Calculated properties

Q: What does hybrid DFT (HSE06) give for an O vacancy with added H near the interface of GeO2 on Ge(001) (0.4 Å into the amorphous GeO2 from interface 1) (remark: one site in one model; shallow levels aren't counted; the passivant doesn't stay bonded at the defect)?
A: The preferred charge state for a Fermi level at the Ge valence-band edge is 1 e and the thermodynamically stable charge state for E_F at the Ge CBM is -1 e.